First-principles data

Task: estimate the MACE-MPA-0 (machine-learned potential) result for SnAg₂Li (P4/mmm).
Answer: energy relative to the Fm-3m ordering 39.22 meV/atom

Task: estimate the MACE-MPA-0 (machine-learned potential) result for Mg2Mn3AlSe8 (R-3m) (+1% biaxial strain in the (11-20) plane).
Answer: atomic volume 23 A^3/atom

Q: What does PBEsol give for BiLiS₂ (Amm2)?
A: The electron effective mass is 0.50 m_0.

Task: estimate the PBEsol result for ZnMnS₂ (Cm) (+1% (010) biaxial strain).
Answer: maximum local spin moment 4.008 μB, strain energy per atom 1.268 meV/atom and avg. in-plane stress (+ = tension) 1.150 GPa

Task: estimate the rev-vdW-DF2 result for Sn6SSe5 (Amm2) (-3% biaxial strain in the (001) plane, other dimensions held).
Answer: mean distance to the closest neighbouring atom 2.742 Å, d_min(Sn–first shell) 2.631 Å and maximum first-shell bond length around tin 2.962 Å

Q: What does optB88-vdW give for Sn₂CuAu (P-3m1) (uniaxial [1-100] strain of -1.5%)?
A: The computed bandgap energy is 0.0 eV.

Q: What does PBE give for CuAu-ordered GaAlAs₂ (P-4m2)?
A: The atomic volume is 24 A^3/atom.

Task: estimate the MACE-MPA-0 (machine-learned potential) result for GaIn₂P₃ (Cm).
Answer: Voigt–Reuss–Hill shear modulus 31.83 GPa, Young's modulus (Voigt–Reuss–Hill average) 82.60 GPa, Voigt-Reuss-Hill Poisson ratio ν_VRH 0.297, theoretical Vickers hardness (Hv, empirical model) 4.807 GPa, polycrystalline longitudinal elastic wave velocity vl 5.012 km/s and polycrystalline transverse sound velocity 2.691 km/s